Calculations on inward diffusion of N at the Cu(111) surface (2.0 N atoms/nm², from its most stable site up to 2.15 Å deep to that 2.15 to 4.3 Å deep) with RPBE + harmonic transition-state theory on rescaled rev-vdW-DF2 geometries and vibrations yield a log10 of the rate constant in s⁻¹ (200 °C) of -3.7, a log10 of the rate constant in s⁻¹ (300 °C) of -0.8 and a log10 of the rate constant in s⁻¹ (400 °C) of 1.3.
With transition-state theory on r2SCAN+rVV10, we obtain for the reaction Si-H + HBr → Si-Br + H2 of one molecule with one Si-H bond in hydrogenated amorphous SiCN with 39 atomic percent hydrogen (simulated as Si36N22C28H54) (one site selected for low TS energy, d(Si–H) = 1.5 Å, attacked Si with 1 H, 1 N and 2 C neighbors, leaving H with 1 Si) (remark: not checked against measurements; the glass is a bond-switching model; may be several orders of magnitude too high; the highest of 2 saddles; no tunnelling or back reaction) a log10 of the rate constant in s⁻¹ (once the molecule is beside the bond, 25 °C) of 1.7 and a log10 of the rate per bond in s⁻¹ (in equilibrium with the gas at 1 bar, 25 °C) of 0.3.
With r2SCAN+rVV10 + harmonic transition-state theory on rescaled rev-vdW-DF2 geometries and vibrations, we obtain for H diffusion toward the bulk at the Si-terminated (111) surface of C54 TiSi2 (axes a < b < c, the most weakly bound atom of an adsorbed layer of 10.3 H atoms/nm² (7 per cell), with the others left on the surface, from its most stable site up to 2.15 Å deep to that 2.15 to 4.3 Å deep, no tunneling) (remark: not checked against measurements; the clean surface is partly reconstructed; the shallow and deep sites lie at nearly one depth; the layer reconstructs the surface, and other reconstructions may be lower) a log10 of the rate constant in s⁻¹ (200 °C) of 12.4, a log10 of the rate constant in s⁻¹ (300 °C) of 12.5 and a log10 of the rate constant in s⁻¹ (400 °C) of 12.6.
Calculations on N diffusing outward at the Ir(111) surface (1.7 N atoms/nm², from the lowest-energy site at a depth of 2.15–4.3 Å to the lowest-energy site within 2.15 Å below the surface) with rev-vdW-DF2 + harmonic transition-state theory yield a log10 of the rate constant in s⁻¹ (200 °C) of -11.9, a log10 of the rate constant in s⁻¹ (300 °C) of -7.5 and a log10 of the rate constant in s⁻¹ (400 °C) of -4.4.
With r2SCAN+rVV10 + harmonic transition-state theory on rescaled rev-vdW-DF2 geometries and vibrations, we obtain for H penetration into Rh(111) (H areal density 1.8 × 10¹⁴ cm⁻², depth 0–2.15 Å → 2.15–4.3 Å, lowest-energy subsurface site in each range, w/o tunneling) (remark: the slab may have a lower magnetic state) a log10 of the rate constant in s⁻¹ (200 °C) of 5.9, a log10 of the rate constant in s⁻¹ (300 °C) of 7.1 and a log10 of the rate constant in s⁻¹ (400 °C) of 8.0.